{"compound": "amorphous SiCN:H with a hydrogen content of 21 at.% (simulation cell Si₄₆N₃₂C₂₆H₂₈)", "system": "reaction Si-N + H2 → Si-H + H-N of one molecule with one Si-N bond, at one 1.84 Å bond picked for a low product, with the attacked Si bonded to 1 N and 3 C, and the leaving N to 3 Si at angles of 84° and 132° to the bond, at the transition state", "method": "r2SCAN+rVV10", "remark": "the glass is a bond-switching model", "Bader charge of the attacked Si [e]": 2.73, "Bader charge of the leaving N [e]": -2.09, "Bader charge of the molecule's attacking H [e]": -0.39, "Bader charge of the transferred H [e]": 0.25}
{"compound": "porous carbon-doped oxide (SiCOH) with a methyl-to-silicon ratio of 2:3 (Si₂₇C₁₈O₄₅H₅₄ supercell)", "system": "reaction Si-O + CH3OH → Si-OCH3 + H-O of one molecule with one Si-O bond, at one 1.64 Å bond picked for a low transition state, with the attacked Si bonded to 3 O and 1 C, and the leaving O to 2 Si at an angle of 128° to the bond, before the molecule comes", "method": "r2SCAN+rVV10", "remark": "the glass is a bond-switching model", "Bader charge of the attacked Si [e]": 3.14, "Bader charge of the leaving O [e]": -1.64}
{"compound": "silicon (amorphous, hydrogenated, 10 at.% H, cell formula H₁₂Si₁₀₈)", "system": "reaction Si-H + H2S → Si-SH + H2 of one molecule with one Si-H bond, at one 1.49 Å bond picked as typical, with the attacked Si bonded to 1 H and 3 Si, and the leaving H to 1 Si, in the product", "method": "r2SCAN+rVV10", "remark": "a learned potential made the glass", "Bader charge of the attacked Si [e]": 0.37, "Bader charge of the molecule's S [e]": -0.67}
{"compound": "amorphous SiO2 with one OH group to six Si (modelled as Si36O75H6)", "system": "reaction Si-O + H2S → Si-SH + H-O of one molecule with one Si-O bond, at one 1.61 Å bond picked for a low transition state, with the attacked Si bonded to 4 O, and the leaving O to 2 Si at an angle of 140° to the bond, at the transition state", "method": "r2SCAN+rVV10", "remark": "the glass is a bond-switching model; the highest of 2 saddles", "Bader charge of the attacked Si [e]": 3.10, "Bader charge of the leaving O [e]": -1.46, "Bader charge of the molecule's S [e]": -0.61, "Bader charge of the transferred H [e]": 0.64}
{"compound": "densified a-SiO₂", "system": "reaction Si-O + HCl → Si-Cl + H-O of one molecule with one Si-O bond, at one 1.64 Å bond picked for a low transition state, with the attacked Si bonded to 4 O, and the leaving O to 2 Si at an angle of 133° to the bond, with the molecule beside it, before it reacts", "method": "r2SCAN+rVV10", "remark": "the glass is a bond-switching model", "Bader charge of the attacked Si [e]": 3.26, "Bader charge of the leaving O [e]": -1.63, "Bader charge of the molecule's Cl [e]": -0.36, "Bader charge of the transferred H [e]": 0.36}
{"compound": "Si₄₀O₄₀N₁₈C₁₀H₁₄ model of amorphous SiOCN with 11 at.% hydrogen", "system": "reaction Si-O + HCl → Si-Cl + H-O of one molecule with one Si-O bond, at one 1.66 Å bond picked as typical, with the attacked Si bonded to 2 O, 1 N and 1 C, and the leaving O to 2 Si at an angle of 120° to the bond, at the transition state", "method": "r2SCAN+rVV10", "remark": "the glass is a bond-switching model; the highest of 2 saddles", "Bader charge of the attacked Si [e]": 2.98, "Bader charge of the leaving O [e]": -1.45, "Bader charge of the molecule's Cl [e]": -0.76, "Bader charge of the transferred H [e]": 0.64}
{"compound": "glassy SiO_x at x = 1.75 (Si₄₀O₇₀ structural model)", "system": "reaction Si-Si + HBr → Si-Br + H-Si of one molecule with one Si-Si bond, at one 2.37 Å bond picked for a low transition state, with the attacked Si bonded to 3 O and 1 Si, and the leaving Si to 3 O and 1 Si at angles of 107°, 110° and 112° to the bond, at the transition state", "method": "r2SCAN+rVV10", "remark": "the glass is a bond-switching model; other bonds change too", "Bader charge of the attacked Si [e]": 3.02, "Bader charge of the leaving Si [e]": 2.85, "Bader charge of the molecule's Br [e]": -0.45, "Bader charge of the transferred H [e]": -0.55}